Computed values

Crystal; Space group; System; Functional; Remark; ⁹¹Zr nuclear quadrupole coupling constant (NQCC) [MHz]
baddeleyite (ZrO2); -; gallium-titanium pair (Ga_Zr–Ti_Zr), charge 0, spin 1/2, about C1 symmetry, nucleus: Zr with 7 O at 2.05 to 2.23 Å, 2.15 Å from the atom with the most spin; DD-PBE0 on HSE06 geometries; "not checked against measurements; a lower, rearranged state exists"; -31.6
ordered Hf0.5Zr0.5O2; Pc; nitrogen-titanium pair (N_O–Ti_Hf), polar orthorhombic phase, Hf and Zr in alternate (001) planes, charge 0, spin 1/2, on the O site with 2 Hf and 1 Zr at a mean 2.11 Å, about C1 symmetry, nucleus: Zr with 6 O at 2.02 to 2.27 Å and 1 N at 2.29 Å, 2.29 Å from the atom with the most spin; r2SCAN on HSE06 geometries; "not checked against measurements; this charge is never the stable one"; -25.5